With DFT-PBEsol, we obtain for the (100) surface of CaSb2 (space group Cmcm) (4.6 Å film) a mean nearest-neighbour (NN) spacing of 2.959 Å, a film thickness t from the outermost nuclear positions of 6.178 Å and a shortest interatomic distance of 2.881 Å. Calculations on Au substituting for Cu in Zr5CuPb3 (space group P63/mcm) (1 in 4) with DFT-r2SCAN yield an electronic density of states near the Fermi level (within about 0.4 eV) of 0.722 states/eV per atom. Calculations on the (110) facet of MnFeNi2 (space group Pmmm, #47) (d_slab = 8.1 Å) with DFT-PBEsol (remark: not the ground state) yield a calculated band gap of 0.00 eV. With DFT-PBEsol, we obtain for the (010) surface of PbSn3O8 (space group Cmmm) (3.4 Å film) a γ_surf of 1.35 J/m^2. Calculations on the (001) facet of Au2AgSn (space group Cmcm, #63) (d_slab = 9.9 Å) with r²SCAN+D3(BJ) yield an electron work function of 4.56 eV. With PET-OMAD-S (machine-learned potential), we obtain for the (11-20) facet of Si2CGe (space group P3m1, #156) (d_slab = 5.2 Å) a γ_surf of 0.87 J/m^2. Calculations on Cu3TaSe3S (space group R3m) with r²SCAN+rVV10 (remark: doubtful: it includes the strain energy of another functional's geometry) yield an E_f of -0.62 eV atom⁻¹. With DFT-PBEsol, we obtain for a neutral niobium vacancy (VNb) (next to 3 C and 3 N) in Ta2Nb3CN4 (space group Cm, #8) (relative to the pure elements, supercell of 30 atoms) an E_f of 4.42 eV. With rev-vdW-DF2, we obtain for an atomically thin sheet of 1T-TiSe2 (space group P-3m1, #164) (1L) an electron work function of 5.51 eV. With r²SCAN+D3(BJ), we obtain for a neutral Mo vacancy (site 2 of 2) in W2Mo2S5Se3 (space group P3m1) (36-atom cell) an avg. 1NN radial relaxation around the defect (+ outward, − inward) of 0.028 Å and a largest host-atom relaxation distance of 0.185 Å. With rev-vdW-DF2, we obtain for the (110) facet of δ-TiN (d_slab = 7.4 Å) (remark: doubtful: it includes the strain energy of another functional's geometry) a γ_surf of 3.12 J/m^2. Calculations on a neutral C vacancy in CSi7 (space group Amm2) (32-atom cell) with GFN1-xTB (tight binding) yield an electronic density of states near the Fermi level (within about 0.4 eV) of 0.309 states/eV per atom. Calculations on the (010) facet of GeSi2N4 (space group P2_1/m, #11) (d_slab = 4.5 Å) with PET-OMat-S+D3(BJ) (machine-learned potential) yield a γ_surf of 2.84 J/m^2. Calculations on Ce2SiGe (space group Pmn2_1, #31) with DFT (LDA) yield an average volume per atom of 22.4 A^3/atom. With DFT-PBE, we obtain for the (110) facet of Nb5CN4 (space group I4/m, #87) (d_slab = 4.9 Å) an electronic density of states near the Fermi level (within about 0.2 eV) of 0.486 states/eV per atom. Calculations on an atomically thin sheet of Ga2TeS with vdW-DF (remark: doubtful) yield an ionization potential of 5.33 eV.